Simulation summary

compound & case & theory & remark & change in the ferromagnetic slab's spin moment on coating [μB per molecule] \\
\hline
Ni(111) (clean surface) & ordered monolayer of the thiol C12H10S (R-SH → RS* + ½ H2, R = biphenyl-4-yl), 4.81 molecules per nm², 2 per cell & BEEF-vdW on rev-vdW-DF2 geometries & not checked against measurements; uncertain by about 0.2 μB & -0.3 \\
Co(0001) (clean surface) & ordered monolayer of the sulfonic acid C10H5F17O3S (R-SO3H → RSO3* + ½ H2, R = 1H,1H,2H,2H-perfluorodecyl), 3.17 molecules per nm², 1 per cell & BEEF-vdW on rev-vdW-DF2 geometries & not checked against measurements; uncertain by about 0.2 μB & 0.0 \\